First-principles data

1. clean (0001) surface of ruthenium, surface Ru atom (bonded to 9 Ru, and to Cl of the adsorbate; level with the adsorbate-free surface's top heavy atom; one of 6 alike) beside intact adsorbed ZrCl4, adsorbed at an areal density of 0.99/nm²: r2SCAN+rVV10 lower end of the Ru–Ru bond-length range 2.57 Å, max. Ru-Ru bond distance 2.73 Å, Ru–Cl bond length to the adsorbate 2.62 Å